Simulation summary

When the reaction Ir(MeCp)(chd)* + O* → Ir(MeCp)* + cyclo[CH(O)CHCH2CH2CHCH]* on Ir(211) (chd: 1,3-cyclohexadiene) is calculated with harmonic transition-state theory on RPBE//rev-vdW-DF2 (remark: an adsorbate's ring lies on the surface, and has nearly left its metal; a much lower path may exist; only an estimate, as no saddle converged), the log10 of the forward rate constant in s⁻¹ at 200 °C, per site at unit coverages is -17.3, the log10 of the forward rate constant in s⁻¹ at 300 °C, per site at unit coverages is -11.9 and the log10 of the forward rate constant in s⁻¹ at 400 °C, per site at unit coverages is -8.2. When the reaction BH3* → BH2* + H* on Ru(0001) precovered with 3.1 Me-amd per nm² (1.59 nm² cell, Me-amd: N,N'-dimethylacetamidinate) is calculated with harmonic transition-state theory on optB88-vdW//rev-vdW-DF2 (remark: the same calculation in rev-vdW-DF2 missed its lab check on clean surfaces' barriers), the decadic logarithm of the forward rate coefficient in s⁻¹ at 200 °C is 11.8, the decadic logarithm of the forward rate coefficient in s⁻¹ at 300 °C is 12.1, the decadic logarithm of the forward rate coefficient in s⁻¹ at 400 °C is 12.3 and the log10 of the backward rate constant in site⁻¹ s⁻¹ at 300 °C and unit coverages is 11.4. When the reaction RhCl(PF3)2* → RhCl(PF3)* + PF3* on Rh(211) precovered with 4.5 Si per nm² (1.78 nm² cell) is calculated with harmonic transition-state theory on optB88-vdW//rev-vdW-DF2 (remark: the same calculation in rev-vdW-DF2 missed its lab check on clean surfaces' barriers; a bond is so stretched that an adsorbate may be little more than its pieces; it may split as it lands; no saddle, as the path falls straight to the products; may be too fast, as any rise to the separated fragments isn't counted; further bonds break past the saddle), the decadic logarithm of the forward rate coefficient in s⁻¹ at 200 °C is 12.2, the decadic logarithm of the forward rate coefficient in s⁻¹ at 300 °C is 12.2 and the decadic logarithm of the forward rate coefficient in s⁻¹ at 400 °C is 12.2. We ran harmonic transition-state theory on rev-vdW-DF2 on the reaction Mo(PhMe)2* → Mo(cyclo[C(CH2)CHCHCHCHCH])(PhMe)* + H* on Mo(110) precovered with 9.1 CO per nm² (supercell area of 1.75 nm²) (remark: this method missed its lab check on clean surfaces' barriers; may be too fast, as any rise to the separated fragments isn't counted) and found that its decadic logarithm of the forward rate coefficient in s⁻¹ at 200 °C is 11.4, its decadic logarithm of the forward rate coefficient in s⁻¹ at 300 °C is 11.7 and its decadic logarithm of the forward rate coefficient in s⁻¹ at 400 °C is 12.0.